With PBEsol, we obtain for Fe5PtPdNi3 [P4mm] a net magnetic moment of 1.61 μB per atom.